Relaxed structures from a DFT study of these cases:
- an O vacancy with added 2 H near the interface of orthorhombic Hf0.5Zr0.5O2(100) on amorphous SiO2
- an O vacancy near the interface of orthorhombic Hf0.5Zr0.5O2(100) on amorphous SiO2

They can include metastable forms and reference structures, such as a clean host or a free molecule. Learned potentials proposed many of the starting structures, and made any amorphous part.

A periodic cell (H2Hf25O173Si37Zr25, charge +4), relaxed in r2SCAN:
262
Lattice="11.3069 0 0 0.0483 11.343 0 0 0 25.8547" pbc="T T T"
O 11.136 10.28 0.011
O 2.849 6 0.074
O 6.681 1.086 0.179
O 0.324 6.768 0.239
O 4.937 7.654 0.178
O 7.248 8.843 0.224
O 9.263 1.901 0.295
O 2.408 10.896 0.32
O 4.817 4.085 0.398
Zr 2.407 1.828 0.896
Zr 9.095 4.119 0.905
Hf 1.078 4.966 0.856
Hf 3.522 9.253 0.912
Zr 11.258 8.589 1.115
Zr 4.612 5.841 1.208
Zr 6.79 10.685 1.223
Hf 8.204 7.387 1.33
Hf 10.438 0.607 1.392
Hf 5.885 2.775 1.352
O 8.76 10.74 1.725
O 4.223 1.591 1.771
O 10.902 3.709 1.808
O 6.565 6.183 1.82
O 1.838 8.441 1.811
O 0.901 1.094 2.438
O 7.67 3.328 2.429
O 2.016 3.402 2.43
O 5.294 10.097 2.377
O 9.875 7.933 2.501
O 3.18 5.591 2.592
O 8.874 5.612 2.559
O 4.141 7.929 2.624
O 11.018 10.225 2.653
O 6.46 1.03 2.755
O 0.678 6.162 2.902
O 7.456 8.661 2.948
O 5.271 4.025 3.013
O 2.978 10.75 3.029
O 9.769 1.62 3.099
Zr 2.384 7.338 3.525
Zr 4.558 0.505 3.567
Zr 0.239 2.858 3.556
Zr 7.038 5.121 3.593
Zr 9.229 9.713 3.64
Hf 3.407 4.088 3.945
Hf 10.279 6.324 3.947
Hf 5.618 8.603 3.906
Hf 1.225 10.899 3.929
Hf 7.931 1.827 3.981
O 3.494 2.003 4.465
O 10.325 4.27 4.501
O 5.8 6.537 4.456
O 1.237 8.807 4.472
O 8.078 11.11 4.514
O 0.502 1.296 5.027
O 9.563 8.113 5.019
O 5.053 10.351 5.019
O 7.286 3.578 5.056
O 2.747 5.827 5.065
O 1.658 3.571 5.206
O 8.439 5.862 5.209
O 10.687 10.407 5.246
O 3.956 8.092 5.299
O 6.193 1.316 5.383
O 4.675 4.274 5.725
O 0.157 6.55 5.696
O 6.955 8.831 5.666
O 2.459 11.094 5.713
O 9.164 2.047 5.75
Zr 2.309 1.812 6.214
Zr 9.105 4.111 6.229
Zr 4.587 6.327 6.205
Zr 0.052 8.666 6.189
Zr 6.863 10.881 6.24
Hf 1.346 5.159 6.548
Hf 8.133 7.465 6.535
Hf 10.365 0.658 6.551
Hf 5.88 2.904 6.635
Hf 3.653 9.698 6.575
O 6.418 6.312 7.139
O 1.905 8.573 7.1
O 4.116 1.848 7.208
O 10.943 4.008 7.155
O 8.675 10.883 7.164
O 0.807 1.194 7.62
O 3.115 5.692 7.646
O 9.88 8.019 7.626
O 7.628 3.494 7.718
O 5.398 10.272 7.664
O 8.818 5.744 7.843
O 11.038 10.261 7.837
O 1.993 3.435 7.903
O 4.219 8.071 8.032
O 6.47 1.26 8.066
O 0.742 6.312 8.32
O 3.036 10.903 8.326
O 9.769 1.804 8.417
O 7.509 8.6 8.367
O 5.273 4.072 8.5
Zr 6.994 5.296 8.848
Zr 2.384 7.474 8.775
Zr 4.669 0.667 8.895
Zr 0.151 2.952 8.886
Zr 9.22 9.801 8.872
Hf 10.205 6.558 9.148
Hf 1.185 10.972 9.101
Hf 3.407 4.105 9.182
Hf 7.965 1.942 9.318
Hf 5.715 8.787 9.302
O 1.294 8.902 9.695
O 5.694 6.647 9.785
O 10.482 4.538 9.858
O 8.181 11.271 9.861
O 3.648 2.108 10.009
O 0.631 1.348 10.2
O 2.881 5.887 10.254
O 9.682 8.246 10.263
O 5.19 10.573 10.29
O 7.406 3.783 10.367
O 8.452 6.084 10.41
O 10.723 10.549 10.446
O 1.665 3.657 10.531
O 6.397 1.507 10.895
O 4.167 8.389 11.005
O 7.087 8.968 10.999
O 2.333 11.037 10.957
O 9.339 2.329 11.081
O 0.205 6.726 11.055
Zr 9.17 4.383 11.427
Zr 2.256 1.714 11.491
O 4.696 4.305 11.495
Zr 4.565 6.481 11.455
Zr 0.206 8.859 11.469
Zr 6.938 10.912 11.633
Hf 1.303 5.275 11.668
Hf 10.257 0.655 11.809
Hf 8.304 7.612 11.899
Hf 6.236 3.133 12.027
Hf 3.43 9.941 12.2
O 6.428 6.379 12.285
H 3.734 3.816 12.392
O 1.914 8.751 12.435
O 8.526 0.078 12.555
O 10.957 4.248 12.584
O 0.548 1.876 12.736
O 2.933 3.378 12.921
O 2.701 6.145 12.87
O 9.924 8.407 12.868
O 3.299 0.664 13.015
O 8.928 5.893 12.986
O 11.064 10.551 13.081
O 5.409 10.71 13.13
O 7.816 3.754 13.206
O 5.484 2.062 13.488
Si 0.063 3.113 13.691
O 7.299 8.227 13.665
Si 6.329 6.995 13.827
Si 4.72 0.703 13.85
O 4.699 7.202 13.926
Si 10.387 9.437 14.072
Si 8.188 5.047 14.187
Si 3.303 6.446 14.371
O 1.134 4.015 14.506
O 2.97 9.761 14.515
Si 2.706 3.685 14.561
O 10.375 2.364 14.684
O 6.831 5.77 14.753
O 0.359 8.719 14.763
O 3.57 4.978 14.986
O 9.229 9.685 15.147
H 3.423 10.374 15.127
O 9.167 4.902 15.433
O 2.457 7.349 15.362
Si 1.836 8.848 15.362
O 4.556 0.568 15.476
O 2.87 2.409 15.474
O 0.236 0.243 15.922
Si 10.773 1.661 16.126
Si 4.06 1.84 16.429
O 9.52 7.385 16.381
O 5.101 3.073 16.508
Si 9.165 8.961 16.631
O 9.366 1.336 16.806
Si 9.54 5.814 16.765
O 1.704 9.562 16.796
O 0.362 2.698 16.991
O 10.944 5.19 17.245
Si 0.444 10.539 17.189
O 7.505 3.063 17.375
O 7.717 9.129 17.359
O 10.395 9.67 17.423
Si 6.025 3.542 17.769
O 3.559 1.44 17.904
Si 8.66 2.152 18.014
O 8.554 5.538 17.972
Si 11.135 3.798 18.08
O 6.035 5.128 18.114
O 0.699 0.111 18.474
O 9.784 3.115 18.686
Si 7.304 5.776 18.945
Si 7.033 8.876 18.853
O 7.999 1.048 18.957
O 5.504 2.708 19.041
O 5.424 9.005 19.134
O 7.309 7.344 19.224
O 0.835 4.155 19.274
Si 4.194 1.829 19.383
O 1.262 6.817 19.59
O 0.669 9.368 19.883
O 7.763 9.897 19.851
Si 0.306 10.926 19.955
O 4.64 0.48 20.115
O 10.049 11.114 20.106
Si 8.477 11.315 20.083
O 7.478 5.004 20.344
Si 1.202 5.351 20.296
O 3.264 2.636 20.44
O 3.095 8.596 20.402
Si 1.538 8.162 20.469
Si 4.692 8.723 20.585
O 2.671 5.111 20.902
O 0.982 0.413 21.107
O 5.102 4.314 21.186
O 5.26 7.384 21.305
Si 3.583 3.908 21.432
O 8.007 0.61 21.471
Si 6.621 4.545 21.639
O 0.185 5.436 21.565
Si 4.66 0.103 21.701
O 5.063 9.88 21.665
O 0.954 7.908 21.966
O 7.267 3.158 22.141
O 3.239 0.328 22.382
Si 7.214 1.581 22.44
Si 1.677 0.619 22.532
O 5.694 1.041 22.519
Si 0.411 6.567 22.715
O 6.55 5.69 22.794
Si 5.518 6.946 22.843
O 3.381 3.691 23.032
O 1.408 2.107 23.117
O 4.124 6.63 23.603
O 10.373 6.702 23.602
O 1.162 10.905 23.64
O 1.601 6.203 23.745
O 6.216 8.15 23.711
O 8.034 1.394 23.825
Si 2.508 2.836 24.088
Si 2.821 6.907 24.548
O 3.304 1.724 24.945
O 2.662 8.442 25.065
Si 10.168 6.422 25.192
Si 5.888 8.661 25.182
Si 1.089 11.099 25.217
Si 7.879 1.918 25.297
O 1.851 3.565 25.449
O 10.661 4.774 25.48
O 5.204 10.089 25.565
O 7.388 3.421 25.658
O 0.561 1.225 25.764
O 8.619 5.887 25.778
O 9.662 7.97 25.789

A periodic cell (H2Hf25O173Si37Zr25, charge +3, net moment 1 μB), relaxed in r2SCAN:
262
Lattice="11.3069 0 0 0.0483 11.343 0 0 0 25.8547" pbc="T T T"
O 11.141 10.266 0.007
O 2.85 5.996 0.071
O 6.68 1.075 0.188
O 0.323 6.764 0.24
O 4.93 7.654 0.19
O 7.243 8.84 0.22
O 9.263 1.889 0.287
O 2.408 10.895 0.333
O 4.82 4.081 0.381
Zr 2.397 1.82 0.905
Zr 9.092 4.111 0.903
Hf 1.08 4.965 0.871
Hf 3.521 9.26 0.952
Zr 11.255 8.581 1.121
Zr 4.607 5.828 1.212
Zr 6.788 10.675 1.238
Hf 5.874 2.767 1.348
Hf 8.196 7.381 1.329
Hf 10.434 0.596 1.393
O 8.76 10.732 1.721
O 4.215 1.583 1.769
O 10.899 3.695 1.798
O 6.562 6.178 1.81
O 1.832 8.43 1.814
O 0.897 1.079 2.435
O 7.662 3.312 2.417
O 2.005 3.386 2.424
O 5.281 10.076 2.376
O 8.867 5.602 2.548
O 9.866 7.922 2.501
O 3.153 5.574 2.57
O 4.127 7.912 2.641
O 11.012 10.215 2.654
O 6.444 1.014 2.761
O 0.665 6.152 2.891
O 7.448 8.662 2.938
O 5.259 4.033 2.987
O 2.971 10.729 3.012
O 9.762 1.61 3.089
Zr 2.37 7.321 3.536
Zr 4.547 0.487 3.577
Zr 0.228 2.846 3.559
Zr 7.036 5.11 3.589
Zr 9.227 9.7 3.65
Hf 3.398 4.077 3.937
Hf 10.267 6.313 3.948
Hf 5.616 8.586 3.917
Hf 1.221 10.883 3.936
Hf 7.924 1.811 3.983
O 5.799 6.523 4.441
O 3.491 1.993 4.454
O 10.316 4.261 4.479
O 1.236 8.798 4.471
O 8.075 11.097 4.508
O 0.496 1.281 5.022
O 7.275 3.562 5.032
O 2.741 5.809 5.044
O 9.558 8.103 5.018
O 5.047 10.333 5.015
O 1.651 3.558 5.184
O 8.435 5.85 5.199
O 3.966 8.069 5.319
O 10.687 10.395 5.252
O 6.198 1.295 5.394
O 9.164 2.032 5.733
O 4.673 4.26 5.695
O 0.156 6.545 5.678
O 6.961 8.821 5.653
O 2.466 11.082 5.7
Zr 2.295 1.804 6.215
Zr 9.094 4.097 6.229
Zr 4.595 6.298 6.212
Zr 0.042 8.655 6.205
Zr 6.863 10.858 6.249
Hf 1.333 5.147 6.532
Hf 8.134 7.453 6.546
Hf 10.356 0.65 6.566
Hf 5.872 2.894 6.637
Hf 3.642 9.679 6.588
O 10.938 3.994 7.115
O 6.416 6.321 7.124
O 1.895 8.553 7.096
O 4.102 1.845 7.197
O 8.674 10.871 7.165
O 0.806 1.178 7.616
O 3.096 5.693 7.617
O 9.884 7.994 7.63
O 7.623 3.48 7.674
O 5.391 10.261 7.655
O 8.812 5.734 7.831
O 11.038 10.25 7.849
O 1.979 3.431 7.863
O 6.44 1.265 8.097
O 4.196 8.075 8.071
O 0.73 6.285 8.309
O 7.511 8.599 8.348
O 3.024 10.899 8.313
O 9.76 1.795 8.402
O 5.247 4.104 8.433
Zr 2.359 7.45 8.784
Zr 4.637 0.659 8.901
Zr 0.124 2.968 8.89
Zr 7.01 5.274 8.855
Zr 9.228 9.772 8.887
Hf 3.396 4.1 9.13
Hf 1.18 10.986 9.122
Hf 10.198 6.493 9.18
Hf 7.961 1.921 9.335
Hf 5.728 8.789 9.305
O 1.332 8.916 9.701
O 10.42 4.492 9.806
O 5.707 6.65 9.789
O 8.193 11.238 9.86
O 3.655 2.133 9.994
O 0.617 1.363 10.21
O 2.938 5.867 10.246
O 7.306 3.749 10.259
O 9.707 8.213 10.267
O 5.22 10.585 10.278
O 8.413 6.082 10.424
O 1.651 3.675 10.472
O 10.745 10.525 10.457
O 2.37 11.083 10.948
O 6.482 1.474 10.983
O 0.281 6.705 11.04
O 4.208 8.427 11.049
O 7.102 8.941 10.978
O 9.304 2.278 11.086
Zr 2.257 1.774 11.509
O 4.759 4.287 11.513
Zr 9.084 4.327 11.497
Zr 4.581 6.53 11.452
Zr 0.227 8.827 11.468
Hf 1.339 5.227 11.702
Zr 6.962 10.88 11.659
Hf 10.274 0.643 11.815
Hf 8.32 7.588 11.904
Hf 6.396 3.133 12.082
H 3.996 3.942 12.096
Hf 3.437 9.989 12.214
O 6.418 6.331 12.328
O 1.929 8.787 12.443
O 8.558 0.019 12.573
O 10.976 4.247 12.573
O 0.524 1.867 12.748
O 2.817 3.434 12.846
O 2.742 6.201 12.847
O 9.946 8.399 12.869
O 3.309 0.707 13.021
O 8.91 5.929 13.04
O 11.091 10.545 13.094
O 5.409 10.74 13.136
O 7.874 3.733 13.412
O 5.507 2.1 13.523
O 7.283 8.257 13.63
Si 0.062 3.128 13.697
Si 4.735 0.748 13.851
Si 6.347 7.005 13.851
O 4.725 7.232 13.978
Si 10.401 9.434 14.069
Si 8.231 5.083 14.272
Si 3.326 6.461 14.363
Si 2.688 3.697 14.473
O 1.108 4.032 14.548
O 2.974 9.791 14.521
O 10.375 2.384 14.702
O 6.885 5.841 14.833
O 0.367 8.722 14.781
O 3.563 4.978 14.942
H 3.422 10.409 15.132
O 9.244 9.68 15.153
O 2.895 2.439 15.418
O 2.471 7.362 15.357
Si 1.851 8.859 15.359
O 4.567 0.595 15.482
O 9.238 4.962 15.5
O 0.269 0.279 15.933
Si 10.788 1.689 16.133
Si 4.065 1.891 16.398
O 5.113 3.118 16.506
O 9.57 7.423 16.462
Si 9.192 8.997 16.651
O 9.386 1.351 16.823
Si 9.591 5.853 16.833
O 1.721 9.574 16.797
O 0.373 2.718 17.014
Si 0.478 10.569 17.188
O 10.987 5.226 17.33
O 7.522 3.096 17.378
O 7.74 9.164 17.38
O 10.413 9.729 17.433
Si 6.038 3.574 17.765
O 3.551 1.503 17.878
Si 8.668 2.175 18.015
O 8.591 5.563 18.028
Si 11.155 3.804 18.115
O 6.061 5.157 18.131
O 0.751 0.118 18.488
O 9.793 3.126 18.707
O 7.986 1.073 18.949
Si 7.039 8.899 18.862
O 5.511 2.738 19.036
Si 7.323 5.802 18.971
O 5.424 9.007 19.125
O 7.328 7.373 19.248
O 0.854 4.129 19.321
Si 4.192 1.863 19.357
O 1.258 6.81 19.6
O 0.658 9.367 19.892
O 7.737 9.935 19.872
Si 0.31 10.929 19.95
Si 8.431 0.002 20.071
O 4.623 0.498 20.076
O 10.049 11.124 20.055
Si 1.211 5.348 20.317
O 3.272 2.658 20.434
O 7.483 5.033 20.374
O 3.089 8.595 20.39
Si 1.532 8.161 20.47
Si 4.687 8.73 20.573
O 2.682 5.129 20.926
O 0.956 0.408 21.125
O 5.11 4.321 21.207
O 5.257 7.399 21.307
Si 3.59 3.916 21.444
O 8.058 0.663 21.464
O 0.188 5.436 21.581
O 5.05 9.9 21.639
Si 4.654 0.124 21.662
Si 6.625 4.565 21.663
O 0.952 7.912 21.969
O 7.278 3.184 22.173
O 3.241 0.359 22.355
Si 7.225 1.598 22.435
Si 1.676 0.624 22.537
O 5.705 1.055 22.465
Si 0.411 6.573 22.725
O 6.544 5.715 22.812
Si 5.507 6.967 22.848
O 3.38 3.685 23.04
O 1.4 2.111 23.122
O 4.113 6.645 23.601
O 10.369 6.705 23.605
O 1.187 10.9 23.645
O 6.194 8.176 23.713
O 8.015 1.376 23.83
O 1.6 6.215 23.752
Si 2.504 2.833 24.097
Si 2.817 6.92 24.561
O 3.296 1.714 24.945
O 2.66 8.452 25.081
Si 10.166 6.417 25.197
Si 5.873 8.667 25.194
Si 1.096 11.089 25.223
Si 7.874 1.907 25.302
O 1.849 3.561 25.456
O 10.661 4.772 25.481
O 7.386 3.411 25.649
O 5.196 10.094 25.581
O 0.557 1.214 25.759
O 8.616 5.88 25.772
O 9.658 7.964 25.791

A periodic cell (H2Hf25O173Si37Zr25, charge +2), relaxed in r2SCAN:
262
Lattice="11.3069 0 0 0.0483 11.343 0 0 0 25.8547" pbc="T T T"
O 11.166 10.265 0.031
O 2.865 5.984 0.102
O 6.721 1.058 0.208
O 4.951 7.631 0.167
O 7.267 8.821 0.212
O 9.293 1.896 0.309
O 0.35 6.767 0.266
O 2.436 10.892 0.335
O 4.83 4.067 0.443
Zr 2.419 1.832 0.93
Hf 1.09 4.972 0.935
Zr 9.116 4.112 0.955
Hf 3.544 9.248 0.95
Zr 4.634 5.835 1.245
Zr 11.287 8.584 1.152
Zr 6.828 10.652 1.259
Hf 10.46 0.606 1.431
Hf 5.905 2.758 1.4
Hf 8.224 7.375 1.359
O 8.796 10.735 1.739
O 4.241 1.562 1.773
O 10.928 3.685 1.84
O 6.59 6.167 1.841
O 1.864 8.428 1.841
O 5.299 10.074 2.374
O 0.937 1.078 2.46
O 7.702 3.302 2.465
O 2.044 3.389 2.468
O 9.903 7.913 2.525
O 3.217 5.57 2.639
O 8.904 5.598 2.574
O 4.173 7.894 2.596
O 11.043 10.218 2.677
O 6.472 1.007 2.797
O 0.714 6.133 2.912
O 7.478 8.688 2.914
O 5.303 3.993 3.049
O 2.996 10.716 3.038
O 9.797 1.604 3.127
Zr 4.564 0.479 3.591
Zr 0.276 2.842 3.611
Zr 7.072 5.093 3.64
Zr 2.437 7.331 3.57
Zr 9.273 9.689 3.68
Hf 5.645 8.582 3.905
Hf 7.957 1.803 4.039
Hf 3.448 4.071 4.012
Hf 10.323 6.296 3.988
Hf 1.246 10.883 3.97
O 3.538 1.984 4.489
O 10.366 4.247 4.521
O 5.823 6.522 4.452
O 1.256 8.789 4.481
O 8.124 11.085 4.535
O 9.604 8.087 5.029
O 5.094 10.332 5.015
O 0.536 1.281 5.053
O 7.313 3.552 5.086
O 2.785 5.816 5.114
O 8.487 5.822 5.195
O 3.948 8.092 5.217
O 1.707 3.553 5.255
O 10.725 10.386 5.282
O 6.268 1.277 5.46
O 6.994 8.796 5.61
O 0.209 6.521 5.715
O 2.493 11.086 5.721
O 9.216 2.026 5.771
O 4.7 4.242 5.766
Zr 4.606 6.349 6.241
Zr 0.11 8.636 6.247
Zr 2.352 1.802 6.28
Zr 9.138 4.08 6.279
Zr 6.904 10.822 6.268
Hf 8.178 7.428 6.535
Hf 10.409 0.64 6.607
Hf 1.406 5.15 6.637
Hf 3.683 9.685 6.567
Hf 5.883 2.869 6.714
O 6.473 6.236 7.089
O 1.968 8.565 7.113
O 4.154 1.744 7.241
O 10.995 3.996 7.184
O 8.693 10.909 7.217
O 0.862 1.155 7.642
O 9.931 7.969 7.616
O 7.658 3.445 7.739
O 3.19 5.675 7.717
O 5.424 10.258 7.669
O 8.847 5.705 7.816
O 4.341 7.988 7.807
O 11.046 10.239 7.852
O 2.052 3.418 7.976
O 6.485 1.228 8.194
O 7.547 8.594 8.216
O 0.824 6.289 8.348
O 3.084 10.807 8.385
O 9.805 1.8 8.453
O 5.283 4.001 8.519
Zr 0.227 2.923 8.945
Zr 6.997 5.273 8.852
Zr 2.562 7.488 8.851
Zr 9.222 9.759 8.896
Zr 4.702 0.604 9.011
Hf 10.287 6.462 9.122
Hf 5.737 8.738 9.222
Hf 1.222 10.877 9.156
Hf 3.445 4.111 9.34
Hf 8.015 1.905 9.385
O 1.247 8.809 9.638
O 5.725 6.63 9.686
O 10.407 4.42 9.848
O 8.369 11.308 10.01
O 3.645 2.048 10.064
O 0.625 1.278 10.185
O 9.737 8.17 10.194
O 2.801 5.889 10.316
O 5.259 10.463 10.343
O 7.384 3.743 10.403
O 8.48 6.007 10.365
O 10.758 10.434 10.424
O 3.941 8.288 10.458
O 1.649 3.61 10.65
O 7.276 8.974 10.698
O 6.355 1.401 11.017
O 0.089 6.598 11.033
O 2.287 10.928 11.068
O 9.262 2.304 11.195
O 4.667 4.348 11.264
Zr 2.204 1.646 11.532
Zr 9.2 4.343 11.482
Zr 4.488 6.593 11.457
Zr 0.249 8.742 11.456
Hf 10.166 0.531 11.743
Hf 8.399 7.596 11.731
Zr 6.968 10.727 11.761
Hf 6.097 3.164 11.873
Hf 1.306 5.338 11.856
O 6.451 6.641 12.122
O 1.984 8.402 12.277
Hf 3.423 9.756 12.378
O 10.932 4.068 12.627
O 8.516 0.023 12.664
O 0.434 1.658 12.724
H 3.45 3.987 12.896
O 9.962 8.292 12.857
O 3.395 0.76 12.986
O 3.165 5.909 12.967
O 8.831 5.911 12.969
O 11.065 10.434 13.004
O 2.755 3.336 13.121
O 4.705 8.089 13.091
O 7.328 8.741 13.22
O 5.474 10.769 13.248
O 7.278 4.039 13.282
Si 6.213 7.621 13.455
O 5.527 2.095 13.694
Si 0.06 2.919 13.712
O 0.863 5.998 13.721
Si 4.665 0.649 13.971
Si 10.411 9.353 14.043
Si 7.787 5.38 14.116
O 2.814 9.918 14.264
Si 2.308 6.191 14.385
H 5.954 2.469 14.482
O 6.633 6.489 14.571
O 10.238 2.336 14.703
Si 2.064 3.443 14.706
O 0.386 8.731 14.791
O 9.242 9.641 15.121
Si 1.934 8.979 15.233
O 2.586 4.853 15.296
O 2.616 7.491 15.261
O 8.585 5.045 15.463
O 4.573 0.675 15.586
O 2.595 2.245 15.615
O 0.128 0.233 15.928
Si 10.624 1.614 16.126
O 9.425 7.392 16.398
Si 3.892 1.865 16.493
O 4.878 3.177 16.513
Si 9.17 8.981 16.627
Si 9.312 5.82 16.706
O 1.77 9.633 16.716
O 9.211 1.295 16.812
O 0.215 2.647 17.013
O 10.716 5.07 16.984
Si 0.478 10.514 17.15
O 7.323 3.044 17.293
O 7.731 9.2 17.39
O 10.431 9.633 17.418
Si 5.883 3.624 17.729
O 3.505 1.45 17.996
Si 8.48 2.154 17.972
Si 10.938 3.811 18.001
O 5.989 5.208 18.057
O 8.539 5.574 18.077
O 0.745 0.054 18.468
O 9.598 3.129 18.638
Si 7.004 8.932 18.859
O 7.806 1.093 18.962
O 5.391 2.853 19.048
Si 7.229 5.823 18.956
O 5.391 9.075 19.143
O 0.603 4.277 19.19
O 7.239 7.392 19.237
Si 4.161 1.884 19.434
O 1.153 6.878 19.595
O 7.732 9.935 19.889
Si 0.24 10.97 19.937
O 0.521 9.396 20.009
O 9.985 11.271 19.959
Si 8.355 0.042 20.064
O 4.731 0.588 20.177
O 7.347 5.023 20.342
Si 1.067 5.396 20.258
O 3.021 8.644 20.352
O 3.186 2.635 20.488
Si 1.466 8.203 20.493
Si 4.622 8.763 20.567
O 2.543 5.094 20.822
O 0.875 0.447 21.132
O 4.977 4.376 21.225
O 5.18 7.422 21.296
Si 3.462 3.941 21.446
O 7.995 0.67 21.478
Si 6.509 4.567 21.647
O 0.114 5.465 21.576
Si 4.636 0.139 21.739
O 4.965 9.905 21.671
O 0.977 7.897 22.012
O 7.138 3.17 22.141
O 3.185 0.404 22.334
Si 1.617 0.648 22.539
Si 7.18 1.598 22.478
O 5.691 0.986 22.626
O 6.493 5.726 22.785
Si 0.405 6.562 22.751
Si 5.464 6.987 22.835
O 3.256 3.743 23.044
O 1.333 2.123 23.147
O 4.084 6.649 23.598
O 10.372 6.701 23.641
O 6.181 8.184 23.692
O 1.172 10.911 23.657
O 8.047 1.458 23.835
O 1.591 6.179 23.773
Si 2.441 2.849 24.12
Si 2.804 6.899 24.586
O 3.27 1.732 24.933
O 2.651 8.434 25.096
Si 10.185 6.415 25.236
Si 5.895 8.657 25.191
Si 1.114 11.092 25.242
Si 7.9 1.918 25.335
O 1.833 3.565 25.5
O 10.681 4.775 25.529
O 5.216 10.08 25.584
O 7.399 3.413 25.706
O 0.579 1.214 25.788
O 8.634 5.875 25.798
O 9.683 7.962 25.823
